Computed values

* (110) Sc4OsCl4 surface [C2/c], 15.9 Å thick film: OFR2 VBM depth below vacuum 3.4 eV
* (010) CuInSTe surface [Cc], 8.2 Å thick film: HSE03 VBM depth below vacuum 5.5 eV
* MgSnSi2O6, 2D form: revTPSS (remark: doubtful) VBM depth below vacuum 4.5 eV
* Ag2CdP2S6, neutral P-on-S antisite in a sheet, 33-atom cell: vdW-DF2 (remark: doubtful) VBM depth below vacuum 6.0 eV
* (010) Cu2ZnSnSeTe3 surface [Cm], 4.2 Å thick film: GGA-PBEsol VBM depth below vacuum 5.3 eV
* Ca2CdSb2 [Pnma], (010) surface, 6.9 Å film: HSE06 VBM depth below vacuum 4.3 eV
* (100) KHI2 surface [I4/mcm], 11.8 Å thick film: LAK VBM depth below vacuum 6.2 eV
* (101) Cu2O surface [P43212], 10.5 Å thick film: HSE06 (remark: doubtful: the cells may differ in a second way, such as a distortion that only some of them made, so their differences needn't come from the stated change) VBM depth below vacuum 5.7 eV [experiment: Cu2O (Pn-3m): ionisation energy 5.15 eV (photoemission threshold)]